DFT results

A (101)-oriented surface of Ta4HfSi3 (I4/mcm) (4.5 Å thick film) was studied in r²SCAN, where its E_vac − E_F equals 4.10 eV.
Sc2SbS (R-3m) was studied in HSEsol+SOC, where its calculated bandgap equals 0.00 eV.